Computed values

Q: What does r2SCAN meta-GGA give for Gd3Co11B4 (space group P6/mmm)?
A: The net magnetization is 0.60 μ_B/atom.
Measurements on it find a saturation moment per atom of 0.605 μB.

Task: estimate the r2SCAN meta-GGA result for V2Ni8As (space group C2/m).
Answer: PDOS(EF) of vanadium 3d orbitals per eV per atom of V 1.28, PDOS(EF) of nickel 3d orbitals per eV per atom of Ni 0.77, PDOS(EF) of arsenic 4s orbitals per eV per atom of As 0.059 and PDOS(EF) of arsenic 4p orbitals per eV per atom of As 0.31

Q: What does r2SCAN meta-GGA give for Ba3SrGa3 (space group P63/mmc)?
A: The volume-specific absorption cross-section σ_abs/V of a small sphere in H₂O (400–700 nm) is 16 μm²/μm³ and the volume-specific absorption cross-section σ_abs/V of a small sphere in H₂O (700–1350 nm) is 4.8 μm²/μm³.

Task: estimate the r²SCAN + spin-orbit coupling result for Ra2PCl (space group R-3m).
Answer: valence-band spin splitting 0.00 meV, spin-splitting coefficient αVB 0.00 eV Å, spin splitting of the conduction band 0.00 meV and k-linear conduction-band spin-splitting coefficient 0.00 eV Å

Q: What does r2SCAN meta-GGA give for Li2AcPuO6 (space group R-3)?
A: The distance to the convex hull is 11 meV atom⁻¹, the E_coh is 5.42 eV atom⁻¹, the ρ_calc is 6.92 g cm⁻³ and the formation energy with SOC is -2.793 eV atom⁻¹.

Task: estimate the r²SCAN+rVV10 shifted to the HSE06 gap result for AgAl5Te8 (space group C2).
Answer: calculated absorption threshold measured from the band-gap energy 0.65 eV, threshold energy for direct absorption of 10 per micrometer 2.92 eV, direct contribution to the absorption coefficient at 589 nm 0.61 per μm and ideal PCE at 0.5 μm absorber thickness (direct transitions only) 14.1 %

Q: What does r²SCAN shifted to the HSE06 gap give for ZrAs8O18 (space group C2/c)?
A: The threshold energy for direct absorption of 1 per micrometer is 5.19 eV, the calculated absorption threshold measured from the band-gap energy is 0.27 eV, the threshold energy for direct absorption of 10 per micrometer is 5.64 eV, the direct contribution to the absorption coefficient at 589 nm is 0.00 per μm and the ideal PCE at 0.5 μm absorber thickness (direct transitions only) is 0.0 %.

Task: estimate the r²SCAN+rVV10 result for K2TlUSe4 (space group P2/m).
Answer: electron occupation of the 5f subshell per uranium atom 2.8, band center ε_5f − E_VBM of occupied U states -1.03 eV, electron occupation of the 4p subshell per selenium atom 4.6 and band center ε_4p − E_VBM of occupied Se states -1.99 eV

Task: estimate the r2SCAN meta-GGA result for NbPtAu (space group Cmcm).
Answer: PDOS(EF) of niobium 4d orbitals per eV per atom of Nb 0.98, PDOS(EF) of platinum 5d orbitals per eV per atom of Pt 0.31 and PDOS(EF) of gold 5d orbitals per eV per atom of Au 0.17

Q: What does r2SCAN meta-GGA give for FeNiPd (space group C2/m)?
A: The calculated band-gap energy is 0.00 eV.

Q: What does r2SCAN meta-GGA give for Ti5Ge2Bi (space group I4/mcm)?
A: The shortest Ti–Ge bond length is 2.61 Å and the shortest Ti–Bi bond length is 2.85 Å.

Task: estimate the r²SCAN + spin-orbit coupling result for KCdSeF (space group P63mc).
Answer: valence-band spin splitting 0.00 meV, spin splitting of the conduction band 0.00 meV and k-linear conduction-band spin-splitting coefficient 0.19 eV Å